[r²SCAN] SrVHO2 (P4/mmm): elastic constant C11 = 332 GPa, elastic constant C12 = 104 GPa, elastic constant C13 = 52.2 GPa, elastic constant C33 = 217 GPa, elastic constant C44 = 78.1 GPa, elastic constant C66 = 126 GPa
[r2SCAN+U] CeCr(AsO₄)₂ (P-3, no. 147): magnetization M = 0.33 μ_B/atom
[r²SCAN] Pd₃PtB₂ (Pm, no. 6): number of electrons in occupied 4d states per Pd atom = 9.1, occupied Pd 4d band center relative to the Fermi level = -3.52 eV, number of electrons in occupied 5d states per Pt atom = 8.8, occupied Pt 5d band center relative to the Fermi level = -3.98 eV, number of electrons in occupied 2p states per B atom = 2.4, occupied B 2p band center relative to the Fermi level = -4.96 eV
[r2SCAN+rVV10] K2Zn2SbAs (P-6m2): mean K Bader volume = 22.1 Å3, mean Zn Bader volume = 21.6 Å3, mean Sb Bader volume = 43.0 Å3, mean As Bader volume = 38.6 Å3
[r2SCAN+rVV10] MgB₄O₅(OH)₄·7H₂O (P-1, no. 2): formation energy per atom = -1.59 eV atom⁻¹
[r²SCAN] Ga5Bi (Cmmm): position of the reflectivity dip = 520 nm, R at the reflectance dip = 77 %
[r²SCAN] CoGaRhS4 (P4122): 3d-projected local density of states at the Fermi level per eV per cobalt atom = 0.76, 4s-projected local density of states at the Fermi level per eV per gallium atom = 0.029, 4p-projected local density of states at the Fermi level per eV per gallium atom = 0.094, 4d-projected local density of states at the Fermi level per eV per rhodium atom = 0.14, 3p-projected local density of states at the Fermi level per eV per sulfur atom = 0.15
[r2SCAN+rVV10] Y₈Pt₃Te₄Se (R-3m, no. 166): calculated band-gap energy (incl. SOC) = 0.00 eV
[r²SCAN] PtIn₆Ge₂ (P-62m, no. 189): L* = 89, a* (CIELAB colour) = -1, CIE 1976 b* coordinate = 0.00, chroma C* = 1
[r²SCAN] NbFe4Zn (F-43m): elastic constant C11 = 257 GPa, elastic constant C12 = 113 GPa, elastic constant C44 = 106 GPa
[r²SCAN] Y₂Co₂Si₂C (C2/m, no. 12) (remark: metallic, and in good metals electrons carry most of the heat): B/G = 1.52, longitudinal elastic wave velocity (vl) = 6.50 km s⁻¹, transverse elastic wave velocity vt = 3.85 km s⁻¹, average sound speed v_avg = 4.26 km s⁻¹, Debye temperature = 511 K, minimum lattice thermal conductivity = 1.3 W/m-K
[r²SCAN] Ca₃In₂Ga₂ (C2/m, no. 12): absolute value of eQV_zz/h at the gallium nucleus = 21.5 MHz, frequency of the uppermost Ga NQR line = 11.4 MHz
[r²SCAN] AgGa6Sn (P-1): L* = 92, a* (CIELAB colour) = -1, CIE 1976 b* coordinate = -1, chroma C* = 1
[r²SCAN] Nb2Rh2InBi (I-42d): number of electrons in occupied 5p states per In atom = 2.3, occupied In 5p band centre relative to the VBM = -2.17 eV, number of electrons in occupied 6s states per Bi atom = 1.6, occupied Bi 6s band centre relative to the VBM = -11.79 eV, number of electrons in occupied 6p states per Bi atom = 3.4, occupied Bi 6p band centre relative to the VBM = -3.55 eV
[r²SCAN] Be2Sn2As3P (C2): energy offset between the first and second valence bands = 0.01 eV
[r²SCAN] BaMg₂Au₂Sn₂ (R-3m, no. 166): mean Ba Bader volume = 30.0 Å3, mean Mg Bader volume = 6.7 Å3, mean Au Bader volume = 32.2 Å3, mean Sn Bader volume = 33.9 Å3